Computed values

Compound & System & Theory & Remark & Result \\
\hline
the gas-phase ion-pair formation e⁻ + Se(SiMe3)F → SeF⁻ + SiMe3⁺ + e⁻ & - & ωB97M-V//ωB97X-D3(BJ) & not checked against measurements & 0 K thermochemical threshold energy 7.23 eV \\
reaction Br$_2$ + Ge(OH)$_2$(SiH$_3$)$_2$ → GeBr(OH)$_2$(SiH$_3$) + SiH$_3$Br in aqueous solution & undissociated molecules at 1 mol/L in pure water, no explicit solvent & ωB97M-V/SMD//B3LYP-D4 & checked against only a few measurements & G(products) − G(reactants) at 25 °C -274.4 kJ mol⁻¹; change in electronic energy on reaction -275.5 kJ mol⁻¹ \\